{"formula": "amorphous InGaZnO4 of low density (5.53 g/cm³)", "case": "O atom (bonded to 1 In and 2 Ga; 3.46 Å from the defect) at an O vacancy holding one H (charge -1; as H on metal; the missing O was bonded to 4 In; nearest metals In at 1.9 Å, In at 2.0 Å, In at 2.5 Å, In at 2.7 Å and Ga at 3.6 Å)", "xc": "DFT-r2SCAN", "remark": "such values missed their lab check; a learned potential made the glass; metals trap two of the electrons, and in HSE06 such forms are almost never as stable as charge +1; includes a lasting rearrangement of the glass", "electric quadrupole coupling constant C_Q of the O-17 nucleus [MHz]": 5.84, "η_Q": 0.21}